DFT-r2SCAN predicts that the asymmetric 48.2° grain boundary (5 -7 1)/(-1 -1 1) (Σ15) in fluorite PtAl2 has a largest void radius, taken to atomic centers with no atomic radius subtracted of 2.56 angstrom.
DLPNO-CCSD(T)/CBS//B3LYP-D4 plus ωB97M-V/SMD solvation with no outer waters gives the aqueous equilibrium [WO2(C2H4O2)(OH)2(H2O)] + C2H4O2 ⇌ [WO2(C2H4O2)2(OH)2] + H2O (ligand, in any protonation state: acetate) (remark: not checked against measurements, and ωB97M-V/SMD's mean absolute error on binding constants is 8.1 log units) a base-10 logarithm of the equilibrium constant at 25 °C of -1.1.
rev-vdW-DF2 gives the band of the bend of CH bonded to two C and Hf (mixed with the C-C stretch of CH bonded to two C and Hf; the highest in wavenumber of 6 such; 2 modes per cell) at the reacting site after the step O-Hf(C5H5)(NMe2)2* → O-HfH(C5H5)(NMe2)* + MeN=CH2 (earlier: HfCp(NMe2)3 binds at O-H and loses NMe2 as HNMe2) on alpha-cristobalite SiO2 (101) surface carrying 4.9 × 10¹⁴ single silanols/cm² (1.6 nm² supercell) (remark: not checked against measurements; the product may have lower forms) an integrated IR absorption intensity per cell, polarised along the surface normal of 1.8 km/mol.
transition-state theory on RPBE//r2SCAN+rVV10 gives the etch step (*Si)3Si• + PF5(g) → (*Si)3SiF + PF4(g) (the dangling bond taking F from PF5) on (111)-oriented silicon in which every top surface atom carries one H atom (1.15 nm² supercell) (remark: r2SCAN+rVV10 missed its lab check on barriers; semilocal DFT tends to lower or remove radicals' barriers) a log10 reaction rate (s⁻¹ per free site, from gas, 1 Torr, 25 °C) of -11.4, a log10 reaction rate (s⁻¹ per free site, from gas, 1 Torr, 250 °C) of -5.4 and a log10 reaction rate (s⁻¹ per free site, from gas, 1 Torr, 600 °C) of -1.9.
DFT-r2SCAN gives Ge (Fd-3m) with B on 1.85% of the Ge sites (8.1×10²⁰ cm⁻³) (periodic array of neutral dopants, at the undoped r2SCAN lattice, conduction band edge taken at L) (remark: the same calculation in HSE06 missed its lab check) an effect of spin-orbit interaction on the optical effective mass m*_opt (pure host, rigid bands, equal hole count) of 13 %.
harmonic transition-state theory on RPBE//rev-vdW-DF2 gives the reaction Al(N(CH3)2)F* → Al(N(CH3)2)* + F* on Al/Ni-terminated NiAl(110) a log10 of the forward rate constant in s⁻¹ at 200 °C of 5.7, a log10 of the forward rate constant in s⁻¹ at 300 °C of 7.1, a log10 of the forward rate constant in s⁻¹ at 400 °C of 8.1 and a log10 of the reverse rate coefficient in s⁻¹ per surface site at 300 °C, for unit coverages of the reacting species of 12.6.
ωB97M-V/SMD//B3LYP-D4 predicts that the aqueous oxidation of the Si-H bond of Si(SiH3)3-H (a cluster model of silicon) by peracetic acid with HF (one-step oxidation by 1 molar preassociated etchant with 3 added explicit waters) (remark: this method missed its lab check) has a Gibbs free energy of the reactant complex relative to the separated reactants at 25 °C of 21.1 kJ/mol and a product-complex free energy at 25 °C, referenced to the free reactants of -374.0 kJ/mol.
DFT (LDA) gives a 5-layer stack of WS2 in AbA BcB CaC BcB CbC stacking (stacking sequence read from the bottom up, capital letters denote anions) (remark: not checked against measurements) a valence band edge Ev relative to the vacuum above the top surface of -5.246 eV and a CBM vs. vacuum (top surface) of -4.303 eV.
ωB97X-D3(BJ) predicts that gaseous RhBr4⁻ (triplet, anion of: rhodium tetrabromide) (remark: a ground state's spin is unsure) has a charge on the Rh atom from Hirshfeld population analysis (HPA) of 0.29 e, a Hirshfeld net atomic charge on each bromine of -0.32 e, a Hirshfeld ρs(Rh) of 1.45 and a Hirshfeld Nα − Nβ for each Br atom of 0.14.
binary-encounter-Bethe (BEB) theory on Hartree-Fock orbitals with an ωB97M-V threshold predicts that gaseous AsH2(OEt) (name: ethoxyarsine) (remark: not checked against measurements) has a rate coefficient for ionization by electron impact (Maxwell–Boltzmann distribution, k_BT_e = 2 eV) of 2.2e-16 m³/s, a rate coefficient for ionization by electron impact (Maxwell–Boltzmann distribution, k_BT_e = 3 eV) of 1.9e-15 m³/s, a rate coefficient for ionization by electron impact (Maxwell–Boltzmann distribution, k_BT_e = 5 eV) of 1.3e-14 m³/s and a rate coefficient for ionization by electron impact (Maxwell–Boltzmann distribution, k_BT_e = 10 eV) of 7.3e-14 m³/s.
LC-ωPBE-D3(BJ)/SMD//B3LYP-D4 with no outer waters predicts that the aqueous conversion of [Ge(C3H2O4)2(H2O)2] (octahedral, singlet, ligand bound by 4 carboxyl O) to [Ge(C3H3O4)2(OH)2(H2O)] (trigonal bipyramidal, singlet, ligand bound by 2 carboxyl O, protonated at carboxyl O ×2) (balanced by liquid water; ligand, in any protonation state: malonate) (remark: not checked against measurements) has a ΔG° at 25 °C of 24.0 kJ/mol.
LAK on r2SCAN geometries gives an O atom (bonded to 4 In; 3.00 Å from the defect) at interstitial H (charge +1; as a hydroxyl; nearest metals In at 2.9 Å, In at 2.9 Å, In at 2.9 Å, In at 3.1 Å and In at 3.1 Å) in In2O3 in the amorphous state (remark: such values missed their lab check; a learned potential made the glass) a ¹⁷O C_Q of 2.85 MHz.
RPBE ΔSCF on r2SCAN+rVV10 geometries predicts that a C atom (bonded to 3 H and Al, and to Ti of the surface; one of 2 alike) of intact adsorbed AlMe3 on bare (100) face of TiN (adsorption density 0.86 nm⁻²) (remark: its lab check passed, but had no case like this; the hole is probably overscreened in this small cell) has a C 1s BE (vs. EF, one-point calibration to experiment) of 284.40 eV.
transition-state theory on HSE06-D3(BJ)//r2SCAN+rVV10 predicts that the reaction NH3 → NH2* + H* (dissociative adsorption) on adsorbate-free α-Al2O3(0001) surface (surface cell area 1.37 nm²) (remark: r2SCAN+rVV10 missed its lab check on barriers) has a lg(k/s⁻¹), adsorbed state → TS, at 100 °C of 0.5, a lg(k/s⁻¹), adsorbed state → TS, at 200 °C of 2.8, a lg(k/s⁻¹), adsorbed state → TS, at 300 °C of 4.3 and a lg(k/s⁻¹), adsorbed state → TS, at 400 °C of 5.3.
scalar-relativistic ωB97M-V predicts that an isolated pair of neutral Be and Au atoms (lowest electronic state found, relative to the separate atoms) (remark: not checked against measurements) has a two-body interaction energy at 0.15 Å separation of 9144.9 eV, a two-body interaction energy at 0.2 Å separation of 5057.5 eV, a two-body interaction energy at 0.25 Å separation of 3109.6 eV, a two-body interaction energy at 0.3 Å separation of 2048.6 eV, a two-body interaction energy at 0.35 Å separation of 1399.2 eV and a two-body interaction energy at 0.4 Å separation of 979.2 eV.
transition-state theory with Eckart tunneling on ωB97M-V//ωB97X-D3(BJ) (ωB97X-V for some structures) gives the gas-phase reaction MoOCl4 + Si(OH)2(OSiH3)2 → Mo(OSi(OH)(OSiH3)2)(OH)Cl4 (second reactant: a molecular model of a geminal silanol; surface modeled: silica) (remark: not checked against measurements) a log10 of the reaction efficiency k/k_coll at 100 °C in the high-pressure limit of -20.5, a log10 of the reaction efficiency k/k_coll at 200 °C in the high-pressure limit of -17.8, a log10 of the reaction efficiency k/k_coll at 300 °C in the high-pressure limit of -15.9 and a log10 of the reaction efficiency k/k_coll at 400 °C in the high-pressure limit of -14.6.
PBEsol ΔSCF on r2SCAN+rVV10 geometries predicts that a Cl atom (in Cl3Hf; bonded to Hf, and to Hf of the surface; Cl-Hf 2.58 Å, Cl-surface Hf 2.73 Å) of the adsorbed product of the step O-H* + HfCl4 → O-HfCl3* + HCl on hydroxylated monoclinic HfO2(-111), with 2.3 terminal OH and 2.3 bridging OH per nm² (coverage 0.76 per nm²) (remark: its lab check passed, but had no case like this; the product may have lower forms) has a Cl 2p3/2 core-level binding energy (CLBE, from the surface's pre-adsorption vacuum level, aligned to one measured peak) of 203.59 eV.
transition-state theory on r2SCAN+rVV10 gives the reaction HfI4 → HfI3* + I* on bare cubic TaN(100), distorted (cell footprint 1.54 nm², gas pressure set to 10 Pa) (remark: this method missed its lab check on sticking probabilities; its electronic state is in doubt; the ideal slab's distortion is peculiar to this cell; the product is barely a minimum) a log10 of the backward rate constant (s⁻¹) at 250 °C of 12.1.
PBE0-D3(BJ) predicts that the gas-phase reaction TiMe4 + HF → TiMe3F + CH4 (remark: not checked against measurements) has a ΔH(298 K) of reaction of -225.6 kJ/mol and a ΔrS(298 K, 1 bar) of -2 J/(mol K).
ωB97M-V//ωB97X-D3(BJ) predicts that the reactant complex of the gas-phase insertion HfCl4 + SiF2 → Hf(SiClF2)Cl3 (singlet) (remark: not checked against measurements) has a 298 K enthalpy referenced to the isolated reactants of -38.8 kJ/mol.
r2SCAN + Kubo-Greenwood on PBEsol geometries predicts that randomly distributed Ni vacancies in nickel monosilicide [#62] (mean over directions with stationary atoms, defect-to-lattice-site ratio 6.2:100, or 12% of the nickel positions) (remark: not checked against measurements; a cell changed shape, which a film might not allow) has a ρ0 of 59.7 micro-ohm cm and a ratio of residual resistivity ρ0 to defect content of 9.6 μΩ cm per % of sites.
transition-state theory on ωB97M-V//r2SCAN+rVV10 gives Hf(NO3)4 adsorbed on amorphous Si3N4 surface with 4.3 NH2 nm⁻² and 4.3 NH nm⁻² (cell footprint 1.16 nm², gas pressure set to 10 Pa) (remark: not checked against measurements; one patch of a glass that a learned potential made; the slab has a lower form) a log₁₀ of the equilibrium fractional surface coverage of the undissociated molecule at 250 °C, reactions excluded of 0.0.
r2SCAN-D4/SMD//B3LYP-D4 predicts that the F⁻ pathway for Si–N cleavage of the SiO_xN_y model cluster Si(NHSiH3)(OSiH3)(OH)-NHSiH3 in water (3 added explicit waters, c(etchant) = 1 mol/L, along the associative path) (remark: this method missed its lab check) has a Gibbs free energy of the reactant complex relative to the separated reactants at 25 °C of 15.2 kJ/mol, a ΔG_TS1 relative to the sum of the isolated reactants (Si–F bond making, T = 25 °C) of 37.3 kJ/mol, a relative free energy ΔG of the adduct IM1 at 25 °C (separated reactants taken as zero) of 17.6 kJ/mol, a Gibbs free energy of the second transition state (H transfer) relative to the separated reactants at 25 °C of 50.8 kJ/mol, a free energy of intermediate 2 (an adduct) with respect to the isolated reactants at 25 °C of 48.9 kJ/mol and a free energy of the third transition state (Si-N bond breaking with hydrogen transfer) with respect to the isolated reactants at 25 °C of 46.4 kJ/mol.
LDA on r2SCAN geometries gives glide on (10-10) with slip vector 1/3[-12-10] in aluminum nitride [#186] (slip plane between atomic planes 1.79 Å apart, p = 10×10²⁰ cm⁻³) (remark: not checked against measurements) an unstable stacking-fault energy, relaxed only along the normal of 2516 mJ/m².
r2SCAN+rVV10 gives Fe at an interstitial site in cubic aluminum antimonide a QTAIM charge of the Fe atom with the defect in the +1 charge state of 0.26 e, a QTAIM charge of the Fe atom with the defect in the 0 charge state of -0.09 e and a QTAIM charge of the Fe atom with the defect in the -1 charge state of -0.44 e.
r2SCAN with semicore states predicts that a Ga atom (bonded to 4 O at 1.81 to 1.92 Å) in amorphous phase of In-Ga-Zn-O with 1:1:2 cation stoichiometry (defect-free quenched configuration #4) (remark: such values missed their lab check; a learned potential made the glass) has a C_Q(⁷¹Ga) of 29.3 MHz.
PBE0-D3(BJ)/SMD//B3LYP-D4 with no outer waters predicts that the aqueous conversion of [Cu(C3H4N2)(OH)] (linear, singlet, ligand bound by 1 ring N, protonated at ring N) to [Cu(C3H3N2)(H2O)2] (T-shaped, singlet, ligand bound by 1 ring N) (balanced by liquid water; ligand, in any protonation state: imidazole) (remark: not checked against measurements) has a ΔG° at 25 °C of 36.8 kJ/mol.
r2SCAN-D4/SMD//B3LYP-D4 with no outer waters predicts that the aqueous conversion of [In(N2H5)(OH)(H2O)4]³⁺ (octahedral, singlet, ligand bound by 1 amine N, protonated at amine N) to [In(N2H4)(H2O)6]³⁺ (pentagonal bipyramidal, singlet, ligand bound by 1 amine N) (balanced by liquid water; ligand, in any protonation state: hydrazine) (remark: not checked against measurements) has a ΔG° at 25 °C of 14.1 kJ/mol.
a mean-field microkinetic model on RPBE//rev-vdW-DF2 (worse than guessing on published processes) predicts that thermal ALD of RuSi on Ru/Si-terminated CsCl-type RuSi(110) from RuCp2, then SiHCl3, then H2 (doses: 10 Pa for 2 s then 100 Pa for 10 s then 100 Pa for 10 s, with 5 s purges) (remark: this model missed its lab check; growth from the precursor alone may be false; the model has no sink for the precursor's carbon, so any that stays limits growth; some by-products' volatility is assumed; no growth of RuSi; that may be false, as this functional puts deposition too far uphill) has a net number of Ru atoms deposited per unit area per cycle at 100 °C of 0.00 atoms/nm², a net number of Si atoms deposited per unit area per cycle at 100 °C of 0.00 atoms/nm², a net number of Ru atoms deposited per unit area per cycle at 200 °C of 0.00 atoms/nm², a net number of Si atoms deposited per unit area per cycle at 200 °C of 0.00 atoms/nm², a net number of Ru atoms deposited per unit area per cycle at 300 °C of 0.00 atoms/nm² and a net number of Si atoms deposited per unit area per cycle at 300 °C of 0.00 atoms/nm².
harmonic transition-state theory on RPBE//rev-vdW-DF2 gives the conversion of adsorbed Ir(CH3)F5 and adsorbed hydrogen into adsorbed IrF5 and adsorbed CH4 on Al/Ir-terminated IrAl(110) (remark: only an estimate, as no saddle converged) a log10 of the forward reaction rate per site in s⁻¹ at unit coverages and 200 °C of 3.0, a log10 of the forward reaction rate per site in s⁻¹ at unit coverages and 300 °C of 5.1, a log10 of the forward reaction rate per site in s⁻¹ at unit coverages and 400 °C of 6.5 and a log10 of the reverse rate coefficient in s⁻¹ per surface site at 300 °C, for unit coverages of the reacting species of -4.7.
RPBE//rev-vdW-DF2 predicts that the reaction AlFI2* → AlI2* + F* on Al-terminated Al3Ti(110) has an activation energy from the adsorbed reactant of 0.46 eV and an energy of the activated complex relative to the reactant in the gas phase of -1.03 eV.
rev-vdW-DF2 predicts that F atom transfer from adsorbed SiFCH3 to the Si-terminated (112) surface of tetragonal MoSi2, leaving SiCH3* (remark: not checked against measurements; the surface itself rearranges) has a ΔE of reaction with adsorbates at infinite separation of -0.31 eV.